With SOGGA, we obtain for FeCo$_2$Pt$_5$ in Imma, orthorhombic a mean density of states in a window of roughly ±0.4 eV centred on E$_F$ of 1.105 states/eV per atom, a spin polarisation near the Fermi level of -44.66 % and a largest local spin magnetic moment μ$_{spin}$ of 3.095 Bohr magnetons.
Calculations on PuFe$_2$ in P6$_3$/mmc, hexagonal with PBEsol (remark: doubtful: the cells may be in different spin or electronic states, so their differences needn't come from the stated change) yield a mean density of states in a window of roughly ±0.4 eV centred on E$_F$ of 2.545 states/eV per atom.
Calculations on ReSnTeS$_2$Se in Cm, monoclinic with vdW-DF yield a mean density of states in a window of roughly ±0.4 eV centred on E$_F$ of 0.404 states/eV per atom.
With r2SCAN, we obtain for Mn$_3$Al$_5$ in Cmmm, orthorhombic ((001) in-plane biaxial strain of -0.75%) a mean density of states in a window of roughly ±0.4 eV centred on E$_F$ of 0.368 states/eV per atom and a largest local spin magnetic moment μ$_{spin}$ of 2.986 Bohr magnetons.
Calculations on V$_2$W$_2$S$_7$Te in P3m1, trigonal (lattice fixed to that of Nb$_2$W$_2$S$_7$Te) with LDA yield a mean density of states in a window of roughly ±0.4 eV centred on E$_F$ of 0.394 states/eV per atom, a spin polarisation near the Fermi level of -6.75 % and a largest local spin magnetic moment μ$_{spin}$ of 0.427 Bohr magnetons.
Calculations on TiB12 in Fm-3m with LAK yield a mean density of states in a window of roughly ±0.4 eV centred on E$_F$ of 0.136 states/eV per atom.
With PBEsol+SOC, we obtain for BaFe$_2$N$_4$O$_{14}$ in C2/c, monoclinic a mean density of states in a window of roughly ±0.4 eV centred on E$_F$ of 0.351 states/eV per atom, a largest local spin magnetic moment μ$_{spin}$ of 3.602 Bohr magnetons and a maximum absolute local orbital moment of 0.119 Bohr magnetons.
With r2SCAN, we obtain for V$_9$Nb$_2$ in C2/m, monoclinic (under 3 GPa pressure) a mean density of states in a window of roughly ±0.4 eV centred on E$_F$ of 1.509 states/eV per atom.